Calculated properties

- Hf2Ir2Zn (P4/mbm): DFT-PBEsol enthalpy of formation -0.62 eV per atom
- In$_{5}$AlAs$_{2}$P$_{4}$ (P1), -0.5% biaxial strain in the (010) plane: PET-OMAD-S+D3(BJ) (machine-learned potential) volume per atom 24.5 A^3/atom
- Co$_{4}$Ga$_{3}$Pb (R$\bar{3}$m): PBEsol+DMFT computed E$_{gap}$ 0.00 eV
- GdAlH$_{6}$ (R$\bar{3}$m): DFT-PBEsol theoretical density 4.729 g/cm3, nearest-neighbor distance averaged over all atoms 1.794 Å, unit-cell edge length a 6.212 Å, cell parameter along the c axis 5.996 Å, avg. NN distance at the Gd site (12 neighbors) 2.285 Å